{"formula": "Si3H8* → SiH3SiH2* + SiH3* step on a mixed Co/Si-terminated CoSi(100) slab carrying 3.4 co-adsorbed CO per nm²", "case": "slab cell with a surface area of 1.17 nm²", "xc": "r2SCAN+rVV10//rev-vdW-DF2", "remark": "not checked against measurements; it may split as it lands; the slab's lower magnetic state isn't used", "ΔE_rxn (species adsorbed separately) [eV]": -1.81}
{"formula": "the reaction CH3CH* → CH3* + CH* on Co/Si-terminated CoSi2(110)", "xc": "optB88-vdW//rev-vdW-DF2", "remark": "not checked against measurements", "ΔE_rxn (species adsorbed separately) [eV]": 0.27}
{"formula": "hydroxylated wurtzite ZnO(0001), with 5.6 bridging OH per nm²", "case": "reaction OH* + NH3 → NH2* + H2O (surface group's replacement), 1.08 nm² cell", "xc": "HSE06-D3(BJ)//r2SCAN+rVV10", "remark": "not checked against measurements; the polar slab has an unscreened field; the product isn't quite the equation's", "energy change on going from the separated reactants to the separated products [eV]": 0.34, "E(adsorbed products) − E(separated reactants), before desorption [eV]": -0.78, "E_des of the gaseous product [eV]": 1.12}
{"formula": "Ni(tmeda)Cl2* + Al(C2H5)2* -> Ni(tmeda)Cl* + Al(C2H5)2Cl* on the Al-terminated (10-11) surface of Ni2Al3", "case": "tmeda: tetramethylethylenediamine", "xc": "rev-vdW-DF2", "remark": "this method puts whole depositions too far uphill", "ΔE_rxn (species adsorbed separately) [eV]": -0.45}
{"formula": "NH(a) → H(a) + N(a) on the Ir(211) surface with a preadsorbed NH layer of areal density 9.1 nm⁻²", "case": "slab cell with a surface area of 1.09 nm²", "xc": "rev-vdW-DF2", "remark": "not checked against measurements; the layer rearranges into a higher form than its reference, and a lower one may exist", "ΔE_rxn (species adsorbed separately) [eV]": 0.37}
{"formula": "4H-SiC(0001), with one H on each top Si atom", "case": "etch step (*C)3SiH + H2O2(g) → (*C)2SiH(OH) + *C(OH) (H2O2 breaking the Si-C back bond), 0.98 nm² cell", "xc": "HSE06-D3(BJ)//r2SCAN+rVV10", "remark": "not checked against measurements; on the hexagonally stacked one of this polytype's two terraces; other bonds change too", "E_rxn (product minus isolated reactants) [eV]": -0.29}
{"formula": "surface reaction H2(ad) → 2 H(ad) on Rh(211) with coadsorbed acetylacetonate (acac) at 2.2 nm⁻²", "case": "1.78 nm² cell, acac: acetylacetonate", "xc": "rev-vdW-DF2", "remark": "not checked against measurements; it may split as it lands", "ΔE_rxn (species adsorbed separately) [eV]": -0.64}
{"formula": "the reaction SiH2CH3* → CH3* + SiH2* on Si-terminated ZrSi2(021) (axes c < a < b)", "xc": "RPBE//rev-vdW-DF2", "remark": "not checked against measurements", "ΔE_rxn (species adsorbed separately) [eV]": -0.03}
{"formula": "a-SiC:H (42 at.% H, Si40C44H60)", "case": "reaction Si-H + H2S → Si-SH + H2 of one molecule with one Si-H bond, attack at Si bearing 1 H and 3 C, leaving H attached to 1 Si, at one 1.5 Å bond selected for a low-energy TS", "xc": "rev-vdW-DF2 on r2SCAN+rVV10 geometries", "remark": "the same calculation in r2SCAN+rVV10 missed its lab check on reaction energies; the glass is a bond-switching model", "E(reacted glass) + E(gas-phase by-product) − E(pristine glass) − E(gas-phase reactant) [eV]": -0.48}
{"formula": "the reaction CH4* → CH3* + H* on Si-terminated NiSi2(111) precovered with 5.2 CH3 per nm²", "case": "1.15 nm² cell", "xc": "RPBE//rev-vdW-DF2", "remark": "not checked against measurements", "ΔE_rxn (species adsorbed separately) [eV]": 0.35}
{"formula": "MoI2* → MoI* + I* on the Si-terminated Mo5Si3(110) surface", "xc": "rev-vdW-DF2", "remark": "this method puts whole depositions too far uphill", "ΔE_rxn (species adsorbed separately) [eV]": 0.60}
{"formula": "θ-TaN(0001), with a full layer of NH in the places of the next N", "case": "reaction N-TaCl4* + H → N-TaCl3* + HCl (ligand's removal by a hydrogen atom; following N-H* + TaCl5 → N-TaCl4* + HCl; the grafted Ta is bonded to one N of the surface), in-plane supercell area 0.89 nm²", "xc": "r2SCAN+rVV10", "remark": "not checked against measurements; a structure isn't fully relaxed; its electronic state is in doubt; other bonds change too", "E(adsorbed products) − E(separated reactants), before desorption [eV]": -3.09, "E_des of the gaseous product [eV]": 0.57}